Simulation summary

crystal & case & method & remark & bulk-to-segregation-site energy difference for the solute, substitutional in bulk MoSi$_2$ as reference (negative = exothermic segregation) [eV] \\
\hline
Cl substitutional for Mo at the C11b MoSi$_2$ (211) twin boundary & one solute per 0.85 nm² of GB, occupying the most loosely packed Mo site & r²SCAN & not checked against measurements & -1.32 \\